orthorhombic palladium diselenide [Pbca] by PBEsol+DMFT → max. long-lived d moment (PM state) 0.093 μB, maximum instantaneous local moment of a d shell 0.893 μB
LaNiSb [P63/mmc] by PBEsol+DMFT → max. long-lived d moment (PM state) 0.050 μB, maximum instantaneous local moment of a d shell 0.966 μB, mass enhancement m*/m 1.151
MnCuIn2S4 [I-42m] by PBEsol+DMFT → max. long-lived d moment (PM state) 3.957 μB, maximum instantaneous local moment of a d shell 4.027 μB
CrTe2I [C2/m] by PBEsol+DMFT → max. long-lived d moment (PM state) 3.478 μB, maximum instantaneous local moment of a d shell 3.677 μB
Zr2Pt9Sn [P4/mmm], Co substituting for Pt (site 2 of 4), 1 in 18 by PBEsol+DMFT → max. long-lived d moment (PM state) 0.739 μB, maximum instantaneous local moment of a d shell 1.546 μB
La2CuO4 (lanthanum copper oxide) [Cmce], Sr_La, 1 in 8 by PBEsol+DMFT → max. long-lived d moment (PM state) 0.383 μB, maximum instantaneous local moment of a d shell 0.895 μB
FeRuCaSi2 [I-4m2] by PBEsol+DMFT → max. long-lived d moment (PM state) 0.521 μB, maximum instantaneous local moment of a d shell 1.774 μB
MnMgTeSe [Pmm2] by PBEsol+DMFT → max. long-lived d moment (PM state) 4.800 μB, maximum instantaneous local moment of a d shell 4.821 μB
CuMgO2 [P4/mmm] by PBEsol+DMFT → max. long-lived d moment (PM state) 0.916 μB, maximum instantaneous local moment of a d shell 0.959 μB
CrIn2ScS6 [R3], Sc_In⁰ (site 1 of 2), 40-atom cell by PBEsol+DMFT → max. long-lived d moment (PM state) 3.106 μB, maximum instantaneous local moment of a d shell 3.312 μB
RhMnP [P-62m], As_P (next to 3 Mn and 6 Rh), 1 in 9 by PBEsol+DMFT → max. long-lived d moment (PM state) 3.345 μB, maximum instantaneous local moment of a d shell 3.534 μB
stannite Cu2ZnGeSe4 [I-42m], Co substituting for Cu, 1 in 8 by PBEsol+DMFT → max. long-lived d moment (PM state) 1.922 μB, maximum instantaneous local moment of a d shell 1.995 μB
Ni2Co3V [C2/m] by PBEsol+DMFT → max. long-lived d moment (PM state) 0.629 μB, maximum instantaneous local moment of a d shell 1.891 μB, mass enhancement m*/m 1.900
Ga4CoBa [Pmma], Ga_Co⁰, 24-atom cell by PBEsol+DMFT → max. long-lived d moment (PM state) 0.100 μB, maximum instantaneous local moment of a d shell 1.367 μB
In3RuY2 [P63/mmc], (10-10) face, 5.0 Å film by PBEsol+DMFT → max. long-lived d moment (PM state) 0.115 μB, maximum instantaneous local moment of a d shell 1.527 μB, mass enhancement m*/m 1.049
Ti2CrCo [P4/mmm] by PBEsol+DMFT → max. long-lived d moment (PM state) 0.546 μB, maximum instantaneous local moment of a d shell 2.056 μB, mass enhancement m*/m 1.436
HgCr2Se4 [I41/amd], Al substituting for Hg, 1 in 4 by PBEsol+DMFT → max. long-lived d moment (PM state) 3.377 μB, maximum instantaneous local moment of a d shell 3.574 μB
WCrMn4 [F-43m], Ni substituting for Cr, 1 in 4 by PBEsol+DMFT → max. long-lived d moment (PM state) 0.845 μB, maximum instantaneous local moment of a d shell 2.279 μB
RuAsP [P2/m], Sb_As, 1 in 8 by PBEsol+DMFT → max. long-lived d moment (PM state) 0.029 μB, maximum instantaneous local moment of a d shell 1.419 μB
TiBr2 (titanium(II) bromide) [C2/m] by PBEsol+DMFT → max. long-lived d moment (PM state) 0.291 μB, maximum instantaneous local moment of a d shell 1.615 μB
TiYGe [I4/mmm], (100) face, 8.0 Å film by PBEsol+DMFT → max. long-lived d moment (PM state) 0.926 μB, maximum instantaneous local moment of a d shell 1.869 μB, mass enhancement m*/m 1.297
Zn4CrHf7N4 [Cm] by PBEsol+DMFT → max. long-lived d moment (PM state) 1.712 μB, maximum instantaneous local moment of a d shell 2.659 μB, mass enhancement m*/m 1.926
Pt3Co [Pm-3m], Ta_Pt, 1 in 24 by PBEsol+DMFT → max. long-lived d moment (PM state) 1.726 μB, maximum instantaneous local moment of a d shell 1.949 μB
Al5Ru [I4/mcm] by PBEsol+DMFT → max. long-lived d moment (PM state) 0.076 μB, maximum instantaneous local moment of a d shell 1.352 μB